Simulation summary

BiScSe3 in Pnma / G0W0 with spin-orbit coupling / calculated energy gap 1.5 eV